DFT results

At the HSE06 hybrid DFT level, CHf2O in #129 (remark: without LO-TO splitting) shows a highest phonon wavenumber at q = 0 (without LO–TO splitting) of 580 cm^-1.

According to MACE-MPA-0 (machine-learned potential), Ti2InO in P63/mmc (remark: without LO-TO splitting) has a highest phonon wavenumber at q = 0 (without LO–TO splitting) of 376 cm^-1.

According to EAM (force field), TiFeNiAl in F-43m (+4.5% biaxial strain in the (001) plane) (remark: without LO-TO splitting) has a highest phonon wavenumber at q = 0 (without LO–TO splitting) of 291 cm^-1.

At the DFT (PBEsol) level, AlGa2La3Si3Sr3 in #5 (remark: without LO-TO splitting) shows a highest phonon wavenumber at q = 0 (without LO–TO splitting) of 329 cm^-1.

At the DFT (PBEsol) level, Cd2MgS3 in #156 (-3% biaxial strain in the (0001) plane) (remark: without LO-TO splitting) shows a highest phonon wavenumber at q = 0 (without LO–TO splitting) of 386 cm^-1.

According to r2SCAN meta-GGA, In2Ga2AlSb5 in R3m (remark: without LO-TO splitting) has a highest phonon wavenumber at q = 0 (without LO–TO splitting) of 316 cm^-1.

At the r2SCAN meta-GGA level, Ruddlesden-Popper F7K3Zn2 (+1.6% biaxial strain in the (100) plane) (remark: without LO-TO splitting) shows a highest phonon wavenumber at q = 0 (without LO–TO splitting) of 448 cm^-1.

At the r2SCAN meta-GGA level, AuGaSe2 in #84 (remark: without LO-TO splitting) shows a highest phonon wavenumber at q = 0 (without LO–TO splitting) of 284 cm^-1.

At the DFT (PBEsol) level, GaGeNi2 in #194 (remark: without LO-TO splitting) shows a highest phonon wavenumber at q = 0 (without LO–TO splitting) of 262 cm^-1.

At the DFT (PBEsol) level, LuScAu2O6 in P2/m (+4.5% biaxial strain in the (100) plane, other dimensions held) (remark: without LO-TO splitting) shows a highest phonon wavenumber at q = 0 (without LO–TO splitting) of 684 cm^-1.

At the r2SCAN meta-GGA level, Li2BaTiO4 in I-42m (remark: without LO-TO splitting) shows a highest phonon wavenumber at q = 0 (without LO–TO splitting) of 726 cm^-1.

At the r2SCAN meta-GGA level, IrMgTaZn in #216 (remark: without LO-TO splitting) shows a highest phonon wavenumber at q = 0 (without LO–TO splitting) of 310 cm^-1.

According to r2SCAN meta-GGA, BaPdTe in #216 (on the lattice of CaPdTe) (remark: without LO-TO splitting) has a highest phonon wavenumber at q = 0 (without LO–TO splitting) of 170 cm^-1.

According to HSE06 hybrid DFT, V4W in #87 (remark: without LO-TO splitting) has a highest phonon wavenumber at q = 0 (without LO–TO splitting) of 262 cm^-1.

According to SOGGA, KLaS2 in #166 (+1.5% uniaxial strain along [1-100]) (remark: without LO-TO splitting) has a highest phonon wavenumber at q = 0 (without LO–TO splitting) of 236 cm^-1.

According to r2SCAN meta-GGA, CuAl2-type Ta2Ni in I4/mcm (+3% biaxial strain in the (001) plane, other dimensions held) (remark: without LO-TO splitting) has a highest phonon wavenumber at q = 0 (without LO–TO splitting) of 333 cm^-1.

According to HSE06 hybrid DFT, Ca2Pt2Sn in Immm (remark: without LO-TO splitting) has a highest phonon wavenumber at q = 0 (without LO–TO splitting) of 202 cm^-1.

According to DFT (PBEsol), Cd2GaLiS4 in #121 (remark: without LO-TO splitting) has a highest phonon wavenumber at q = 0 (without LO–TO splitting) of 347 cm^-1.

At the r2SCAN meta-GGA level, KMnSe2 in I-4m2 (on the lattice of KMnTe2) (remark: doubtful: it relaxed to a cell whose proportions differ from the given one's by over 8%; without LO-TO splitting) shows a highest phonon wavenumber at q = 0 (without LO–TO splitting) of 200 cm^-1.

According to DFT (PBEsol), Cu3Pt in #139 (remark: without LO-TO splitting) has a highest phonon wavenumber at q = 0 (without LO–TO splitting) of 242 cm^-1.

According to HSE06 hybrid DFT, ordered In0.4Al0.6P0.8Sb0.2 in #160 (-1% biaxial strain in the (11-20) plane) (remark: without LO-TO splitting) has a highest phonon wavenumber at q = 0 (without LO–TO splitting) of 459 cm^-1.

According to r²SCAN+rVV10, MoPtSe4 in #187 (remark: without LO-TO splitting) has a highest phonon wavenumber at q = 0 (without LO–TO splitting) of 334 cm^-1.

At the PET-OMat-S (machine-learned potential) level, PtRb2Se2 in #71 (+3.6% biaxial strain in the (100) plane) (remark: without LO-TO splitting) shows a highest phonon wavenumber at q = 0 (without LO–TO splitting) of 200 cm^-1.

At the r2SCAN meta-GGA level, Au2In2Sb in #164 (-1.5% uniaxial strain along [11-20]) (remark: without LO-TO splitting) shows a highest phonon wavenumber at q = 0 (without LO–TO splitting) of 138 cm^-1.

According to DFT (PBEsol), In2Te in #63 (remark: without LO-TO splitting) has a highest phonon wavenumber at q = 0 (without LO–TO splitting) of 111 cm^-1.

At the PET-OMAD-S (machine-learned potential) level, B19 MoRh in #51 (+2.4% uniaxial strain along [010], other dimensions held) (remark: without LO-TO splitting) shows a highest phonon wavenumber at q = 0 (without LO–TO splitting) of 208 cm^-1.

At the DFT (PBEsol) level, VZn2 in #191 (remark: not the ground state; doubtful; without LO-TO splitting) shows a highest phonon wavenumber at q = 0 (without LO–TO splitting) of 274 cm^-1.

According to DFT (PBEsol), K4ZnSb2 in R-3m (remark: without LO-TO splitting) has a highest phonon wavenumber at q = 0 (without LO–TO splitting) of 280 cm^-1.

At the WC level, Bi2KMg4Sb in #123 (+0.8% uniaxial strain along [001]) (remark: without LO-TO splitting) shows a highest phonon wavenumber at q = 0 (without LO–TO splitting) of 264 cm^-1.

According to GAM, LaMg2Se6Ta in #148 (remark: without LO-TO splitting) has a highest phonon wavenumber at q = 0 (without LO–TO splitting) of 218 cm^-1.

According to DFT (PBEsol), TiNbTa4 in F-43m (on the lattice of TiNbCr4) (remark: without LO-TO splitting) has a highest phonon wavenumber at q = 0 (without LO–TO splitting) of 446 cm^-1.

At the DFT (PBEsol) level, AlAuLa in #189 (remark: without LO-TO splitting) shows a highest phonon wavenumber at q = 0 (without LO–TO splitting) of 262 cm^-1.